GGA-PBEsol run on Pd4Au7 in P-1, triclinic, (100) slab, 9.6 Å thin film finished: surface energy = 1.62 J/m²
MEAM (force field) run on Ni7Al3 in C2/m, monoclinic, (010) slab, 7.3 Å thin film finished: surface energy = 1.85 J/m²
MACE-MPA-0 (machine-learned potential) run on HfRhCuZn in F-43m, cubic, (110) slab, 8.7 Å thin film finished: surface energy = 1.34 J/m²
HISS run on LaScGa2 in Fm-3m, (110) surface, 5.0 Å film (remark: doubtful: it includes the strain energy of another functional's geometry) finished: surface energy = 0.91 J/m²
optPBE-vdW run on NpCuPO in P4/nmm, (100) surface, 7.4 Å film (remark: doubtful: it includes the strain energy of another functional's geometry) finished: surface energy = 1.46 J/m²
DFT-LDA run on Ti2MoCu in Fm-3m, cubic, (110) slab, 8.7 Å thin film (remark: doubtful: it includes the strain energy of another functional's geometry) finished: surface energy = 2.38 J/m²
MS-PBEl run on RuRh2 in I4/mmm, tetragonal, (001) slab, 17.0 Å thin film (remark: doubtful: it includes the strain energy of another functional's geometry) finished: surface energy = 2.57 J/m²
r2SCAN meta-GGA run on Sc4Ir3 in R-3m, (0001) surface, 7.3 Å film finished: surface energy = 1.17 J/m²
rev-vdW-DF2 run on In2AlN2As in Imm2, (100) surface, 7.3 Å film (remark: doubtful: it includes the strain energy of another functional's geometry) finished: surface energy = 1.02 J/m²
r2SCAN meta-GGA run on K3NbO2S2 in Fmm2, (110) surface, 10.3 Å film finished: surface energy = 0.31 J/m²
EAM (force field) run on Fe3Co2Pt in P-3m1, trigonal, (10-10) slab, 3.5 Å thin film finished: surface energy = 2.37 J/m²
r2SCAN+rVV10+SOC run on Zr5Zn in P4/mmm, tetragonal, (110) slab, 4.5 Å thin film (remark: doubtful: it includes the strain energy of another functional's geometry) finished: surface energy = 1.69 J/m²
optB88-vdW run on ScHfZn2 in P4/mmm, tetragonal, (110) slab, 9.2 Å thin film (remark: doubtful: it includes the strain energy of another functional's geometry) finished: surface energy = 1.72 J/m²
r2SCAN meta-GGA run on TaMoO4 in I41md, tetragonal, (110) slab, 9.7 Å thin film finished: surface energy = 1.36 J/m²
SevenNet-l3i5 (machine-learned potential) run on wurtz-stannite Li2CdGeS4, (010) slab, 13.6 Å thin film finished: surface energy = 0.20 J/m²
HSE06 hybrid DFT run on La6SbTe3S2 in C2/m, monoclinic, (010) slab, 6.5 Å thin film (remark: doubtful: it includes the strain energy of another functional's geometry) finished: surface energy = 0.81 J/m²